First-principles data

We ran r²SCAN on the (411) facet of Y4Pd3 in I-43d and found that its surface energy is 1.2 J/m2.
We ran r²SCAN on Sr27O26Te in Fm-3m and found that its magnetic moment is 0.0 μB/atom.
When the (010) surface of K3GaAs2 in Ibam is calculated with HSE06, as a correction to r²SCAN+rVV10, the ionisation energy by HSE06 is 2.52 eV and the electron affinity by HSE06 at the most stable face is 1.03 eV.
When the (10-11) facet of Rh2Ge3Te3 in R-3 is calculated with r²SCAN, the work function is 4.7 eV.
When Zn2AlVN4 in Pc is calculated with r²SCAN, the formation energy is -0.9 eV/atom.
When the (112) surface of Lu2Co2Ga in Immm (no spin) is calculated with PBEsol, the work function is 3.8 eV.
When RbTlIn6Ga4O16 in P2/m is calculated with HSE06, the computed band gap is 2.5 eV.
We ran r²SCAN+rVV10 on ZnSnP2 in R-3m and found that its formation energy is -0.2 eV/atom. In the lab, ZnSnP2 (I-42d) shows a formation enthalpy of -86.6 kJ/mol.